Simulation summary

* CoNiSi₄ [P4/mmm, no. 123]: r2SCAN meta-GGA frequency increase Δω of the highest Raman mode on a linear contraction of 1% 22.5 cm^-1
* Ta4CrSi3 [I4/mcm]: r2SCAN meta-GGA frequency increase Δω of the highest Raman mode on a linear contraction of 1% 20.9 cm^-1
* Ir₂Pt₆BeSi₃ [P-4m2, no. 115]: r2SCAN meta-GGA frequency increase Δω of the highest Raman mode on a linear contraction of 1% 27.3 cm^-1
* TiRu₄BeSi₂ [I4₁/amd, no. 141]: r2SCAN meta-GGA frequency increase Δω of the highest Raman mode on a linear contraction of 1% 22.5 cm^-1